{"formula": "aluminum nitride", "case": "carbon–vacancy complex (C_N–V_Al), net magnetization 1 μB (q = +3), 0 μB (q = +2)", "xc": "DD-r²SCAN + one-dimensional multiphonon theory with HSE06 coupling", "remark": "it has rearranged away from the named sites; the same atoms are lower as another defect; an unsure charge correction; the carrier changes its orbital on the way; from an extrapolated curve; the repulsion is overstated; such values missed their lab check badly, and real capture can be far faster", "hole capture cross section by direct multiphonon emission at 300 K for the defect in charge state +2 [cm²]": 3e-21}
{"formula": "orthorhombic (Pca2_1) Hf₀.₅Zr₀.₅O₂(001) ferroelectric capacitor with V(111) electrodes at zero bias", "case": "8 cation layers, ordered cation arrangement, mismatch taken up by straining the bcc V, abrupt interfaces, no domain walls, P = 0 taken at cubic fluorite", "xc": "PBEsol on r²SCAN+rVV10 geometries", "remark": "not checked against measurements; an electrode reconstructed", "out-of-plane electric field Ez inside the film (negative if antiparallel to P) [MV/cm]": 1.2}
{"formula": "aqueous oxidation of the Si-Sb bond of SiH2(OH)-SbH2 (a cluster model of antimony-doped silicon) by H2O2 with F⁻", "case": "3 additional explicit water molecules, 1 M preassociated etchant, stepwise oxidation", "xc": "ωB97M-V/SMD//B3LYP-D4", "remark": "this method missed its lab check; a structure keeps a stray imaginary mode", "reactant complex (RC) electronic energy relative to infinitely separated reactants [kJ/mol]": -41.5}
{"formula": "carbon-doped oxide (SiCOH) with one CH3 for every three Si (amorphous Si₃₀C₁₀O₅₅H₃₀ model)", "case": "reaction Si-O + CH3OH → Si-OCH3 + H-O of one molecule with one Si-O bond, attack on the Si of an SiO4 unit at one 1.62 Å bond chosen for a low saddle point, leaving O shared by 2 Si with a bridging angle of 122°", "xc": "r²SCAN on r²SCAN+rVV10 geometries", "remark": "barely checked against measurements; the glass is a bond-switching model; probably about 0.2 eV too low, to judge by coupled cluster on molecules; a higher saddle may lie on the way", "transition state energy ETS (referenced to the free gas and pristine glass) [eV]": 0.75, "barrier to reaction from the molecule's energetically most favourable state beside the bond [eV]": 1.08}
{"formula": "S transport along the Σ5 (001) twist grain boundary in fcc Ir", "xc": "RPBE", "remark": "the same calculation in r2SCAN missed its lab check; may depend on the cell's width", "migration energy of the S interstitial or interstitialcy along [1̄30] [eV]": 1.47}
{"formula": "Al–Cp bond cleavage in CpAl(N(CH₃)₂)2* yielding Al(N(CH₃)₂)2* and surface-bound Cp on the Al/Ru termination of RuAl(110)", "xc": "rev-vdW-DF2", "Al-C separation at the saddle point for the dissociating bond [Å]": 2.85, "absolute value of the transition-state imaginary frequency, frozen slab [cm⁻¹]": 166, "q_Bader(ads) at the TS [e]": -0.26, "ZPE correction to the forward barrier [eV]": -0.07}
{"formula": "Ge segregated to the coincidence interface between Mo(110) and body-centered cubic Ta(110)", "case": "0.63 nm² of interface per solute atom, supercell with 9:8 surface cells, rotation angle 19.5°, in-plane strains in Ta of 1.1% and 1.1%", "xc": "r2SCAN", "remark": "not checked against measurements; an idealized interface, with no sites tried inside the Ta; an atom of the conductor has entered the other material", "min E_seg vs. substitutional solute in bulk Mo (E_seg < 0: segregation favored) [eV]": -0.92}
{"formula": "vacant O site near the interface of SiO₂ on both polar faces of GaN", "case": "3.0 Å into the amorphous SiO2 from interface 1, the Ga face, (0001), of GaN against SiO2, total charge 0, reaction: among the atoms of Si-Si + a free H atom, a step that breaks Ga-O and forms Si-H", "xc": "HISS", "remark": "one path at one site in one model; the start was held apart, and is no minimum; not checked against measurements", "ΔE = E_final − E_initial [eV]": -0.70}
{"formula": "4H-silicon carbide", "sg": "P6₃mc", "case": "nitrogen–phosphorus complex (N_C–P_C), lowest formation energy configuration for each q", "xc": "HSE06", "remark": "a charge isn't stable at this strain; not checked against measurements", "strain-induced shift in formation energy under +2% in-plane biaxial strain on (001), q = +1, EF = E_VBM [meV]": -402}
{"formula": "an O vacancy near the interface of SiO2 on the polar faces of 4H-SiC (model 3)", "case": "5.2 Å into the amorphous SiO2 from interface 2, the C face, (000-1), of 4H-SiC against SiO2, at a site bonded to 2 Si", "xc": "TASK", "remark": "one site in one model; not converged with the cell's size; the same calculation in HSE06 missed its lab check", "effective correlation energy U_eff at charge state +1 [eV]": -0.78}
{"formula": "zircon (ZrSiO₄)", "case": "hydrogen at an interstitial site, charge 0, spin 1/2, about C1 symmetry, nucleus: O with 1 Si at 1.61 Å and 2 Zr at 2.16 to 2.19 Å, 2.16 Å from the atom with the most spin", "xc": "r²SCAN on HSE06 geometries", "remark": "this charge is never the stable one; the sign means little, as η is near 1", "¹⁷O quadrupole coupling constant [MHz]": -2.60}
{"formula": "one Ca atom on free-standing monolayer h-BN with a four-atom hole (one N and its three neighbours) whose 6 rim atoms each carry one H", "case": "where it lands", "xc": "r²SCAN+rVV10", "electrons lost by Ca according to Bader charge analysis [e]": 0.19, "Ca magnetic moment (Hirshfeld) [Bohr magnetons]": 0.03, "total spin moment of the cell [Bohr magnetons]": 0.0, "minimum Ca–N separation [Å]": 2.67}
{"formula": "cubic aluminum antimonide", "sg": "F4̄3m", "case": "lattice Al atom given an initial recoil energy, primary knock-on atom with 4 bonds to Sb, given 20.6 eV of kinetic energy along [-1 0.15 0.55], 46° from head-on with a bonded neighbor, aimed 1.2 Å wide of the Sb atom 5.0 Å ahead, one 144-atom simulation at 0 K", "xc": "HSE06 on r²SCAN geometries", "remark": "not checked against measurements", "excess energy of the relaxed damaged cell over the undamaged cell [eV]": 4.93}
{"formula": "unsupported (111) nanosheet comprising 8 cationic layers of orthorhombic Pbcn-Hf₀.₅Zr₀.₅O₂", "case": "Miller indices referred to a 4.9 × 5.7 × 5.2 Å cell, alternating Hf and Zr planes, clean surface", "xc": "r²SCAN+rVV10", "remark": "not checked against measurements; it may have no barrier to the lower form; only metastable", "effective coordination number CN_eff for cation plane 1, starting from the termination with the higher vacuum level": 4.9, "effective coordination number CN_eff for cation plane 2, starting from the termination with the higher vacuum level": 5.8, "effective coordination number CN_eff for cation plane 3, starting from the termination with the higher vacuum level": 5.8, "effective coordination number CN_eff for cation plane 4, starting from the termination with the higher vacuum level": 5.8, "effective coordination number CN_eff for cation plane 5, starting from the termination with the higher vacuum level": 5.8, "effective coordination number CN_eff for cation plane 6, starting from the termination with the higher vacuum level": 5.8}
{"formula": "adsorbate-free Cu(100)", "case": "surface Cu atom (bonded to 8 Cu, and to Cl and Zr of the adsorbate; 0.1 Å above the adsorbate-free surface's top heavy atom; one of 4 alike) beside intact adsorbed ZrCl4, coverage = 0.99/nm2", "xc": "PBEsol ΔSCF on r²SCAN+rVV10 geometries", "remark": "its lab check passed, but had no case like this", "EB(Cu 2p3/2) (EF = 0, calibrated to one experimental line) [eV]": 932.51, "XPS chemical shift of Cu 2p3/2 from the substrate component [eV]": -0.30}
{"formula": "a-InGaO (In:Ga = 1:5)", "case": "O atom (neighbours Ga at 1.88 Å (which has 4 O), Ga at 1.90 Å (4 O), Ga at 1.93 Å (4 O); 3.81 Å from the defect) at an O vacancy (charge +2; the missing O was bonded to 3 Ga; nearest metals Ga at 1.7 Å, Ga at 2.1 Å, Ga at 2.2 Å, Ga at 2.5 Å and Ga at 3.3 Å)", "xc": "LAK ΔSCF on r²SCAN geometries", "remark": "not checked against measurements; a learned potential made the glass; without the cell's charged background, about 0.2 eV higher per unit of positive charge", "XPS chemical shift ΔEb of the O 1s level relative to its mean in the defect-free film [eV]": 0.80}
{"formula": "diamond (Fd-3m) with Al on 0.781% of the C sites (1.4×10²¹ cm⁻³)", "case": "periodic array of neutral dopants, at the undoped r2SCAN lattice, no spin-orbit coupling", "xc": "HSE06 on r²SCAN geometries", "remark": "not checked against measurements; unreliable, as the coarse k-mesh may polarize the carriers falsely; its carriers are neither clearly free nor bound", "conduction-band-edge spin splitting ΔEc (minority − majority) [eV]": 0.009}
{"formula": "β-Ga2O3", "sg": "C2/m", "case": "Be on Ga's site next to Zr on Ga's site, in its lowest form at each charge", "xc": "HSE06", "remark": "the supercell may bias an open shell's anisotropy; not checked against measurements", "change in defect formation energy at -1.5% volumetric strain under hydrostatic deformation, charge state +1, Fermi level at the VBM [meV]": 28, "change in defect formation energy at +1.5% volumetric strain under hydrostatic deformation, charge state +1, Fermi level at the VBM [meV]": -32, "strain-induced shift in formation energy under -2% in-plane biaxial strain on (001), q = +1, EF = E_VBM [meV]": -3, "strain-induced shift in formation energy under +2% in-plane biaxial strain on (001), q = +1, EF = E_VBM [meV]": 81, "strain-induced shift in formation energy for charge state q = +1 with EF at the valence band maximum, uniaxial stress along [100], ε = -1% [meV]": -2, "strain-induced shift in formation energy for charge state q = +1 with EF at the valence band maximum, uniaxial stress along [100], ε = +1% [meV]": 4}
{"formula": "amorphous SiOCN with 11% H (modelled as Si40O40N18C10H14)", "case": "reaction Si-C + H2S → Si-SH + H-C of one molecule with one Si-C bond, at one 1.98 Å bond picked for a low transition state and for a low product, with the attacked Si bonded to 2 O, 1 N and 1 C, and the leaving C to 2 H and 2 Si at angles of 97°, 109° and 140° to the bond", "xc": "transition-state theory on r²SCAN+rVV10", "remark": "not checked against measurements; the glass is a bond-switching model; may be several orders of magnitude too high; no tunnelling or back reaction", "log10 of the rate constant in s⁻¹ from the pre-reaction complex at 25 °C": -4.2}
{"formula": "bare m-HfO₂(001) surface", "case": "C atom (bonded to 3 H and N; one of 8 alike) of intact adsorbed Hf(NMe2)4, coverage = 0.95/nm2", "xc": "r²SCAN+rVV10", "remark": "the surface is metastable, as it has a lower form; partly dissociated, with a bond stretched by over 18%; includes a rearrangement of the slab", "min. C-H bond distance [Å]": 1.09, "longest C-H bond distance [Å]": 1.10, "internuclear distance of the carbon-nitrogen bond [Å]": 1.47, "Δz above the uppermost heavy atom of the adsorbate-free surface [Å]": 1.9}
{"formula": "alpha-aluminum oxide", "sg": "R3̄c", "case": "carbon–yttrium complex (C_O–Y_Al), charge +3, spin 1/2, about C1 symmetry, nucleus: Y with 9 O at 2.01 to 3.01 Å and 1 C at 2.31 Å, part of the defect, 2.31 Å from the atom with the most spin", "xc": "DD-PBE0 on HSE06 geometries", "integrated spin magnetization in the atom's Voronoi volume [electrons]": 0.036}
{"formula": "amorphous 5:1:3 indium-gallium-zinc oxide", "case": "O atom (bonded to 3 In at 2.14 to 2.18 Å), pristine, quenched model 6", "xc": "LAK on r²SCAN geometries", "remark": "such values missed their lab check; a learned potential made the glass", "¹⁷O quadrupolar coupling constant C_Q [MHz]": 3.90}
{"formula": "amorphous 3:1:1 indium-gallium-zinc oxide", "case": "O atom (bonded to 3 In and 1 Ga; 3.12 Å from the defect) at an O vacancy holding one H (charge +1; as H on metal; the missing O was bonded to 2 In and 2 Zn; nearest metals Zn at 1.7 Å, Zn at 1.8 Å, In at 2.5 Å, In at 2.7 Å and Zn at 3.6 Å)", "xc": "r2SCAN", "remark": "not checked against measurements; a learned potential made the glass; without the cell's charged background, about 0.2 eV higher per unit of positive charge; with the core hole its sign may differ", "initial-state ΔBE(O 1s) vs. the O mean in the defect-free film [eV]": -0.07, "defect-induced initial-state shift in the O 1s binding energy of the same atom [eV]": 0.19}
{"formula": "cubic Y2O3", "sg": "Ia-3", "case": "F on O's site, net spin 1 μB at charge 0 and 0 μB at charge -1, in a metastable form at charge 0", "xc": "HISS", "remark": "it has rearranged away from the named sites; the host also self-traps holes; such values missed their lab check", "vertical PL energy, valence band hole captured by the defect at q = -1 [eV]": 4.46, "optical ionization energy (vertical) for hole detrapping from charge 0 [eV]": 6.19}
{"formula": "bare monoclinic WO3(001)", "case": "ordered monolayer of the phosphonic acid C11H26NO3P (R-PO(OH)2 → RPO3H* + H*, R = 11-aminoundecyl, H* on a surface anion), 3.69 molecules per nm², 2 per cell", "xc": "r²SCAN+rVV10 on rev-vdW-DF2 geometries", "remark": "this kind of calculation missed its lab check; such changes were mostly too negative; protons moved, so the layer isn't quite the equation's product", "work function change upon coating (vacuum level shift, no band bending) [eV]": -1.74}
{"formula": "gas-phase dissociation Co(vtms)(CO)2(NO)⁺ → Co(vtms)(CO)2 + NO⁺", "case": "vtms: vinyltrimethylsilane", "xc": "ωB97M-V//ωB97X-D3(BJ)", "remark": "not checked against measurements; spin-contaminated", "D(0 K) [eV]": 3.60}
{"formula": "gas-phase abstraction Ru(CH3)Cp(CO)2 + Cl → Ru(CH2)Cp(CO)2 + HCl", "xc": "ωB97X-D3(BJ)", "bond length r(C–H) (reactant 1, reacting bond) [Å]": 1.10, "MBO of the reacting C–H bond in reactant 1": 0.96, "q_Hirshfeld(Ru) in the first reactant [e]": 0.33, "C Hirshfeld charge (reaction site, first reactant) [e]": -0.25}
{"formula": "tetragonal (P42/nmc) Hf0.5Zr0.5O2 with Y on 9.38% of the cation sites and V on 9.38% of the cation sites", "case": "stress-free, one quasi-random Hf13Zr13Y3V3O64 cell", "xc": "r²SCAN+rVV10", "effective coordination number of V": 4.0, "mean interatomic distance from V to its bonded neighbors [Å]": 1.756, "effective coordination number of O": 2.9, "mean interatomic distance from O to its bonded neighbors [Å]": 2.067}
{"formula": "A-type lanthana", "case": "oxygen interstitial, charge 0, at a 6-fold site of O, Ci but nearly C2h symmetry, atom: the defect's O, with 1 O and 4 La as neighbours", "xc": "r2SCAN", "single-atom spring constant k_max along the stiffest direction with all other atoms clamped [eV/Å²]": 27.8, "on-site force constant along the intermediate principal axis (all other atoms fixed) [eV/Å²]": 7.42, "on-site force constant along the softest direction (all other atoms fixed) [eV/Å²]": 4.49}
{"formula": "W_Ru substitutional defect at the coincidence-site interface of RuAl(110) and TiN(111) with N termination of TiN", "case": "one solute per 1.64 nm² of interface, lattice-matched at 13:21 surface cells with a 11.3° twist, mismatch strain of 1.7% and -1.2% taken up by TiN", "xc": "PBEsol", "remark": "the same calculation in r2SCAN missed its lab check; an idealized interface, with no sites tried inside the TiN", "Rice-Wang change in cleavage work per impurity atom (negative when embrittling), impurity left on the RuAl side of the cleaved interface [eV]": 0.48}
{"formula": "MoN(0001)/w-ZnO(0001)/MoN(0001) junction in short circuit with N termination of both electrodes", "case": "8 cation layers thick, NiAs-type MoN strained to match the film, abrupt interfaces, single domain", "xc": "PBEsol on r²SCAN+rVV10 geometries", "remark": "not checked against measurements; an electrode reconstructed; carriers spilled into the film in r2SCAN+rVV10, so barriers and fields reflect a pinned band edge, not the interface", "out-of-plane electric field Ez inside the film (negative if antiparallel to P) [MV/cm]": -2.8}
{"formula": "(1̄11) facet of HfF₄", "case": "reaction Hf(C2H5)3* + F* + C2H6(g) → Hf(C2H5)4* + HF(g) at a top Hf atom (originally bonded to 6 F), periodic surface cell, 1.78 nm² in area", "xc": "RPBE//r²SCAN+rVV10", "remark": "not checked against measurements", "energy change on ligand uptake [eV]": 3.52}